Computed values

P63mc CdSe(11-20) on P-3m1 Tm2O2S(01-11); r²SCAN+rVV10 with HSE06 band edges (remark: 4f levels left out); valence band discontinuity ΔEv (positive if higher in the film) 0.51 eV; conduction band discontinuity ΔEc (positive if higher in the film) -2.17 eV
Cu on Ge(001); r²SCAN with HSE06 band edges (remark: this method failed a lab check: a barrier's change between two contacts on one III–V crystal; this method failed a lab check: a barrier's change between two nitrides or other such compounds on Si or Ge); n-type Schottky barrier 0.56 eV; p-type Schottky barrier 0.09 eV; vs experimental value: Cu on Ge: Schottky barrier for electrons 0.52 eV (300 K, n-type)